Simulation summary

Sr2Fe2BiSbN (space group Cm)
functional: DFT-PBEsol
mean distance from the Sb site to its 3 nearest neighbours: 2.575 Å